Simulation summary

## m-phase HfO2 (P21/c) with a tin content of 6.25% of all cations, lattice-matched to the polar phase's (001) plane under -2% biaxial strain, own minimum-energy orientation, cation disorder from a single Hf30Sn2O64 SQS
LDA results
remark: not checked against measurements
mean static permittivity (at fixed strain): 16.6
static permittivity normal to the film (at fixed strain, with its long axis along the film's normal and its twofold axis in the film's plane): 14.3
mean optical permittivity: 5.01
lowest principal static permittivity (at fixed strain): 14.0
middle principal static permittivity (at fixed strain): 17.4
highest principal static permittivity (at fixed strain): 18.6

## wurtzite GaN co-doped with Ca (8.33% of cation sites) and Zr (8.33% of cation sites), film orientation (0001), 0% biaxial strain, single quasi-random Ga40Ca4Zr4N48 supercell, mono-domain
LDA results
remark: not checked against measurements
elastic constant C11: 298 GPa
elastic constant C12: 137 GPa
elastic constant C13: 113 GPa
elastic constant C33: 297 GPa
elastic constant C44: 77 GPa

## HfO2:(Lu,Ta) in the polar Pca2₁ phase, on 6.25% and 6.25% of cation sites respectively, zero stress, one Hf28Lu2Ta2O64 special quasirandom structure (SQS)
LDA results
remark: not checked against measurements
lattice constant a: 5.184 Å
lattice constant b: 4.981 Å
lattice constant c: 5.002 Å

## gaseous NbFCl4, name: tetrachlorofluoroniobium
ωB97X-D3(BJ) results
zero-point energy: 0.213 eV
lowest harmonic wavenumber: 65 cm-1
highest harmonic wavenumber: 672 cm-1

## first-order saddle point on the gas-phase addition pathway from MoO2Br2 + SiH2Cl2 to MoO(SiH2ClO)Br2Cl, on the singlet surface
ωB97X-D3(BJ) results
magnitude of the imaginary frequency: 160 cm-1
total Hirshfeld charge on the first reactant's atoms: 0.03 e

## COH* → CO* + H* on Rh(111)
optB88-vdW//rev-vdW-DF2 results
remark: not checked against measurements
reaction energy (each species adsorbed separately): -0.72 eV

## amorphous form of InGaZnO4, Zn atom (bonded to 4 O; 3.67 Å from the defect) at interstitial H (charge -1; as a hydroxyl; nearest metals Ga at 2.7 Å, In at 2.8 Å, In at 2.8 Å, Zn at 2.9 Å and In at 2.9 Å)
r2SCAN results
remark: such values missed their lab check; a learned potential made the glass; it may ionize in a larger cell; metals trap two of the electrons, and in HSE06 such forms are almost never as stable as charge +1
quadrupole coupling C_Q of ⁶⁷Zn: 19.9 MHz
field-gradient asymmetry η: 0.81

## amorphous TiO2 surface with an OH density of 4.1 nm⁻², reaction O-H* + HfCl4 → O-HfCl3* + HCl at a full inhibitor layer of 3-hexyne (bound by hexyne + H* → C6H11*; 2.7 per nm²), less one molecule per cell,, at a gas pressure of 10 Pa, in a 1.46 nm² simulation cell
transition-state theory on HSE06-D3(BJ)//r2SCAN+rVV10 results
remark: not checked against measurements; an unconfirmed saddle; one patch of a glass that a learned potential made; with estimated vibrations
Arrhenius activation energy of the reaction from the adsorbed state (250 °C): 1.07 eV
log10 of the rate constant of the reaction from the adsorbed state in s⁻¹ (250 °C): 2.8
log10 of the reaction probability per collision (250 °C): 0.0

## Hf(OMe)4 adsorbed on bare monoclinic WO3(001), coverage 0.92 per nm², intact
r2SCAN+rVV10 results
remark: partly dissociated, with a bond stretched by over 18%
net Bader charge on the adsorbate: 0.27 e
vacuum level shift on adsorption: -0.63 eV

## hydrogenated amorphous silicon nitride (a-SiN:H, 20 at.% H, Si44N62H26 supercell), one Kr atom
r2SCAN on r2SCAN+rVV10 geometries results
remark: not checked against measurements; the glass is a bond-switching model
solution energy at the lowest site (from the free gas, negative if bound, median over 5 cells): 0.79 eV

## gas-phase dissociative ionization e⁻ + NiF(dmap) → Ni(dmap) + F⁺ + 2 e⁻, dmap: 1-dimethylamino-2-propoxo
PBE0-D3(BJ)//ωB97X-D3(BJ) results
remark: not checked against measurements
thermochemical threshold energy at 0 K: 22.70 eV

## self-trapped-hole peroxide state (q = +2) in a-In-Ga-Zn-O with In:Ga:Zn = 5:1:3, on atoms within a few Å of an O site at the top of the valence band, originally bonded to Zn at 1.95 Å, Zn at 2.05 Å, In at 2.15 Å, In at 2.19 Å
r2SCAN results
remark: a learned potential made the glass; not checked against measurements, and a related check on crystals missed; one site in one model; the holes would rather be in the valence band
transition level below conduction band (+2/0): 1.31 eV
transition level above valence band (+2/0): -0.13 eV

## Ti-N scission by HF2⁻ at an oxidized Ti nitride surface (aqueous, cluster model Ti(OH)3-NH2), 3 added explicit waters, c(etchant) = 1 mol/L, via initial addition of the new group to the metal
PBE0-D3(BJ)/SMD//B3LYP-D4 results
remark: this method missed its lab check; the metal has fewer neighbors than in many solids, so may react far more easily than its film; the metal may hold too few waters; ωB97M-V's barriers on metals are below measured ones
Gibbs energy barrier at 25 °C (largest rise from the reactants or any minimum reached first): 27.5 kJ/mol
log10 of the Eyring rate per bond in s⁻¹ (25 °C, 1 mol/L of etchant): 8.0

## adsorbed Al(CH3CH(CH2)CH3)3Br on the Al-terminated (110) surface of γ-TiAl
rev-vdW-DF2 results
net Bader charge on the adsorbate: -0.95 e
work function change on adsorption (one adsorbate per 1.83 nm²): 0.31 eV
highest harmonic wavenumber of the adsorbate: 3002 cm-1

## 6-atom Pt cluster on TiN(111) terminated by a complete O layer at the positions of the next N layer, lowest total energy among the structures sampled, no cluster-surface reaction
r2SCAN+rVV10 results
remark: this method missed its lab check; a larger cell may hold a lower, longer shape; rests on an intact structure that is metastable against reacting with the surface; an idealized termination
binding energy per atom against isolated adatoms (positive if bound): 2.12 eV
energy to detach one atom as an isolated adatom: 3.05 eV
energy per atom relative to the bulk metal: 2.19 eV
binding energy per atom against free atoms (positive if bound): 3.92 eV
energy to split into adsorbed clusters of 4 and 2 atoms: 3.57 eV
energy to split into adsorbed clusters of 3 and 3 atoms: 3.21 eV

## pristine RuAl (110) facet, reacted GaEt3 (split into C2H5Ga (on Al and Ru) and 2 × C2H5 (on Ru)), surface coverage 1.00 nm⁻²
r2SCAN on r2SCAN+rVV10 geometries results
remark: other products may be lower
work function with the adsorbate: 3.67 eV

## pristine Ru(0001), reaction RuO4 → RuO4* (between the inhibitors) at a full inhibitor layer of hexafluoroacetylacetone (enol) (bound by Hhfac → C5HO2F6* + ½ H2; 2.5 per nm²), at a gas pressure of 10 Pa, in a 1.57 nm² simulation cell
transition-state theory on rev-vdW-DF2//r2SCAN+rVV10 results
remark: not checked against measurements; from a constrained structure, not a true saddle; the top may be a constrained point on the way into the layer; with estimated vibrations
log10 of the rate constant of the reaction from the adsorbed state in s⁻¹ (250 °C): 5.9

## TiF4 + CH3CH(CH3)OH → Ti(CH3CH(CH3)O)F3 + HF (protonolysis, gas phase)
transition-state theory with Eckart tunneling on CCSD(T)//ωB97X-D3(BJ) results
remark: the same calculation in ωB97M-V missed its lab check on rates; its basis overbinds saddles with such heavy atoms, so the barrier is probably too low
log10 of the rate constant in cm³ molecule⁻¹ s⁻¹ (100 °C, high-pressure limit): -15.5
log10 of the rate constant in cm³ molecule⁻¹ s⁻¹ (200 °C, high-pressure limit): -15.4
log10 of the rate constant in cm³ molecule⁻¹ s⁻¹ (300 °C, high-pressure limit): -15.3
log10 of the rate constant in cm³ molecule⁻¹ s⁻¹ (400 °C, high-pressure limit): -15.2

## gas-phase reaction InH2(SMe) → InH + MeSH
transition-state theory on ωB97M-V//PBE0-D3(BJ) results
remark: not checked against measurements
log10 of the high-pressure rate constant in s⁻¹ (200 °C): -8.6
log10 of the high-pressure rate constant in s⁻¹ (300 °C): -4.8
log10 of the high-pressure rate constant in s⁻¹ (400 °C): -2.1

## the reaction N2* → 2 N* on Si-terminated MnP-type RhSi(011) (axes b < a < c)
RPBE//rev-vdW-DF2 results
remark: not checked against measurements
reaction energy (each species adsorbed separately): 1.98 eV

## phosphosilicate glass with one P to eight Si (modelled as Si32P4O74), reaction P=O + NH3 → P(NH2)-OH of one molecule with one P=O bond, at one 1.45 Å bond picked for a low transition state, with the attacked P bonded to 4 O, and the double bond's O to 1 P, at the transition state
r2SCAN+rVV10 results
remark: the glass is a bond-switching model
imaginary wavenumber with the rest of the glass held still: 1353 cm-1
distance from the attacked P to the double bond's O: 1.56 Å
distance from the attacked P to the molecule's N: 1.86 Å
distance from the molecule's N to the transferred H: 1.30 Å
distance from the double bond's O to the transferred H: 1.24 Å

## second intermediate in the aqueous cleavage of the Si-Si bond of SiH2-SiH2 in the ring SiH2(SiH2)3 (a cluster model of amorphous silicon) by HF2⁻, 3 further explicit waters, etchant at 1 mol/L, associative path; at this point: with the bond broken and a new group on the center
B3LYP-D4/C-PCM results
Si-Si distance (bond to the leaving group): 4.101 Å
Si-F distance (new bond): 1.655 Å
angle between the new bond and the bond to the leaving group: 144 degrees

## CoSi2 (space group Fm-3m), free-standing 1.88 nm thick (110) film, 10 atomic layers, 300 K, current along [001]
PBEsol on rescaled r2SCAN geometries results
remark: not checked against measurements
ballistic conductance per width: 11.8 G₀/nm
ballistic conductance per cross-sectional area: 0.486 ×10¹⁵ S/m²
ratio to the bulk's ballistic conductance per area: 0.603
ratio to the bulk's conductivity (at the same constant relaxation time): 0.356

## single Zr adatom on the Al/Zr-terminated surface of the CrB-type ZrAl(001) slab, surface reconstruction not considered
RPBE results
remark: the same calculation in r2SCAN missed its lab check on pure metals' adatoms; its lowest form is Zr on Al's site plus Al adatom; a lower path may exist; uses lower magnetic states in which it wasn't relaxed; this ideal face wouldn't be stable in equilibrium
migration barrier (across [100]): 2.15 eV
migration barrier counted from the lowest metastable state on its path (across [100]): 1.70 eV
saddle-point energy relative to the unreconstructed defect (across [100]): 1.19 eV

## neutral Ni atom interacting with a neutral Tl atom in vacuum, lowest electronic state found, head-on collision, vs. center-of-mass energy
scalar-relativistic CCSD(T) results
remark: not checked against measurements
distance of closest approach (at 300 eV): 0.897 Å

## lone bismuth adatom on suspended monolayer 1H-MoS2 with a molybdenum monovacancy
HSE06+rVV10 on r2SCAN+rVV10 geometries results
remark: the same calculation in r2SCAN+rVV10 missed its lab check
binding energy (at its deepest site, against the free atom, positive if bound): 4.76 eV
energy relative to the free atom (at the transition state for passing through): -2.68 eV
energy relative to an adatom on the pristine sheet (at its deepest site): -4.39 eV
energy relative to an adatom on the pristine sheet (at the transition state for passing through): -2.31 eV

## restructured model of amorphous Si3N4 containing NH2 and NH, recoil ejection of Si(NH2) from the surface, Si(NH2) recoiling as a unit along the outward normal, bound to the surface by 3 Si–N bonds, its Si initially 2.25 Å below the uppermost atom, 1.16 nm² supercell at 0 K
RPBE on r2SCAN geometries results
remark: not checked against measurements; a learned potential made the glass
frozen-atom removal energy (to take neutral Si(NH2) far away with every atom frozen): 11.15 eV

## splitting of chemisorbed CH3C(C)CH2 into adsorbed CH2C(C)CH2 and a hydrogen adatom on Al-terminated Al3Ta(110)
r2SCAN+rVV10//rev-vdW-DF2 results
remark: the same calculation in rev-vdW-DF2 missed its lab check
activation barrier from the adsorbed reactant: 1.50 eV

## OH-terminated m-ZrO2(-111) (4.5 bridging OH nm⁻²), Cl atom (in Cl3Si; bonded to Si) of the adsorbed product of the step O-H* + SiCl4 → O-SiCl3* + HCl, surface coverage 0.75 nm⁻²
HSE06 ΔSCF on r2SCAN+rVV10 geometries results
remark: not checked against measurements; the product may have lower forms
core-level Cl 2p3/2 binding-energy shift (relative to Cl bonded to Si in gaseous SiCl4): -1.66 eV

## InAl7N8 (space group Cm, no. 8), Co(In), ordered phase of the alloy
DD-RSH-CAM results
remark: less sure for a partly filled d or f shell; a charge may not be stable; this method missed its lab check
transition level above valence band (+3/+1): 0.04 eV
transition level below conduction band (+3/+1): 5.19 eV

## amorphous 1:2:1 indium-gallium-zinc oxide, 99 O atoms, pristine, quenched model 4
HSE06 on r2SCAN geometries results
remark: such values missed their lab check; a learned potential made the glass
mean size of the quadrupole coupling C_Q of ¹⁷O (over all): 4.50 MHz
mean size of the quadrupole coupling C_Q of ¹⁷O (over the 65 bonded to 3 metals): 5.37 MHz
mean size of the quadrupole coupling C_Q of ¹⁷O (over the 33 bonded to 4 metals): 2.73 MHz

## rutile TiO2 with 1 Be substituting for Ti and 1 Be interstitial per 16 formula units, lowest-energy configuration found, zero stress, space group C2/m, axes of the ideal rutile cell with a ≤ b
r2SCAN+rVV10 results
remark: this method missed its lab check; the rutile cell is partly reconstructed; the rutile cell can't hold a distortion that may lower it; undoped rutile TiO2 comes out much too soft
soft-mode frequency along a: 174 cm-1
soft-mode frequency along b: 134 cm-1
soft-mode frequency along c: 92 cm-1
soft-mode share of the ionic permittivity along a: 0.51
soft-mode share of the ionic permittivity along b: 0.71
soft-mode share of the ionic permittivity along c: 0.34